r2SCAN meta-GGA run on NpF3 (P6_3/mmc, No. 194) finished: density = 9.12 g/cm³ [lab value: NpF3 (hexagonal, P-3c1): density 9.12 g/cm³]
r2SCAN meta-GGA run on EuRu4B4 (I4_1/acd, No. 142) finished: mean Bader charge (Eu) = 1.44 e, mean Bader charge (Ru) = -0.12 e, mean Bader charge (B) = -0.24 e
r2SCAN meta-GGA run on Zr6In2N (Fm-3m, No. 225) finished: permittivity at 633 nm (ε1) = 7.9, permittivity at 633 nm (ε2) = 15
r2SCAN meta-GGA run on IrP2O7 (P-1, No. 2) finished: elastic constant (C45) = -31.4 GPa, elastic constant (C46) = -15.5 GPa, elastic constant (C56) = 15.4 GPa
r2SCAN meta-GGA run on Ta4AlGe (I422, No. 97) (remark: metallic, and in good metals electrons carry most of the heat) finished: electronic thermal conductivity by Wiedemann Franz at 300 K = 14 W/(m K), bulk over shear modulus = 1.75, longitudinal sound speed = 5.15 km/s, transverse sound speed = 2.94 km/s, mean sound speed = 3.26 km/s, Debye temperature = 379 K, minimum lattice thermal conductivity = 0.93 W/(m K)
r2SCAN meta-GGA run on Ta3Nb4 (I4/mmm) finished: states at Fermi level with spin-orbit coupling = 1.32 per eV per atom, cohesive energy with spin-orbit coupling = 6.85 eV/atom
r2SCAN meta-GGA run on Gd3Si2S8Br (C2/c) finished: shear modulus = 18.4 GPa, Young's modulus = 49.8 GPa, Poisson ratio = 0.35, density = 4.55 g/cm³, hydrostatic bulk modulus = 53.9 GPa, universal anisotropy index = 2.3 [lab value: density 4.632 g/cm³ (single crystal, calculated from X-ray cell)]
HSE06 hybrid DFT run on SbCNS3F6 (P-1) finished: calculated least direct gap = 1.60 eV, calculated band gap with spin-orbit coupling = 1.60 eV
r2SCAN meta-GGA run on EuRhSiN (P4/nmm, No. 129) finished: nearest neighbours (Si–N) = 1.71 Å, nearest neighbours (Rh–Si) = 2.35 Å, nearest neighbours (Eu–N) = 2.40 Å
r2SCAN+U run on Cd2FeGeO4 (P1, No. 1) finished: mean Bader basin volume (Cd) = 18.5 Å³, mean Bader basin volume (Fe) = 11.1 Å³, mean Bader basin volume (Ge) = 7.8 Å³, mean Bader basin volume (O) = 13.5 Å³
r2SCAN meta-GGA run on HfCoPdGa (F-43m, No. 216) finished: mean Bader basin volume (Hf) = 12.9 Å³, mean Bader basin volume (Co) = 14.5 Å³, mean Bader basin volume (Pd) = 18.8 Å³, mean Bader basin volume (Ga) = 14.4 Å³
r2SCAN meta-GGA run on Ra3Al2Ge2 (Immm, No. 71) finished: mean Bader basin volume (Ra) = 36.2 Å³, mean Bader basin volume (Al) = 22.5 Å³, mean Bader basin volume (Ge) = 43.6 Å³
r2SCAN+rVV10 run on C10H8Cu2N8 (P21/c) finished: hole mass (at 6° from c) = 4.9 m_e, hole mass (along b) = 11 m_e, hole mass (at 6° from the normal to the bc plane) = 50 m_e
r2SCAN meta-GGA run on Ti3PdO (I4/mcm) finished: interband ε2 (0.5 eV) = 55, interband ε2 (0.75 eV) = 48, interband ε2 (1 eV) = 38, interband ε2 (1.25 eV) = 31, interband ε2 (1.5 eV) = 26, interband ε2 (2 eV) = 17
r2SCAN meta-GGA run on Mg4In3Sn (Pmma, No. 51) finished: states at the Fermi level = 0.40 per eV per atom
r2SCAN+rVV10 run on TlSb3F18 (P-3) finished: electron density of states mass = 1.1 m_e, effective density of conduction states at 300 K = 2.9e+19 per cm³, distance to the next conduction band = 0.72 eV, hole density of states mass = 27 m_e, effective density of valence states at 300 K = 3.5e+21 per cm³, distance to the next valence band = 0.00 eV